First-principles data

[optB86b-vdW on r2SCAN geometries] Al₃Sc [Pm3̄m, no. 221], Ga dissolved, rich limits set by the pure elements or spontaneous vacancies, ignoring other compounds (remark: the same calculation in r2SCAN missed its lab check): equilibrium activation energy for diffusion by the Al vacancy mechanism, relative to its most stable site (Al-rich limit) = 2.37 eV, activation energy for Al-vacancy-mediated diffusion at equilibrium under Sc-rich conditions, referenced to the most stable site = 1.73 eV
[DFT-r2SCAN] TiAl3 [I4/mmm], dissolved Co, rich limits set by the pure elements or spontaneous vacancies, ignoring other compounds (remark: this method missed its lab check; this route is in doubt): activation energy for Al-vacancy-mediated diffusion at equilibrium under Ti-rich conditions, referenced to the most stable site = 2.98 eV, equilibrium activation energy for diffusion by the Al vacancy mechanism, relative to its most stable site (Al-rich limit) = 4.73 eV